DFT results

ωB97M-V//ωB97X-D3(BJ) (ωB97X-V for some structures) predicts that the pre-reactive complex for the oxidative addition reaction Ru(C6H6) + SiH2Cl2 → Ru(SiH2Cl)(C6H6)Cl in the gas phase (triplet) (remark: not checked against measurements) has an enthalpy relative to the separated reactants at 298 K of -10.6 kJ mol⁻¹.
PW6B95-D3(BJ)//ωB97X-D3(BJ) predicts that the reactant-side complex (gas-phase protolysis, SiH3N(CH3)2 + HCl → SiH2ClN(CH3)2 + H2) (singlet) (remark: not checked against measurements) has an enthalpy relative to the separated reactants at 298 K of -27.3 kJ mol⁻¹.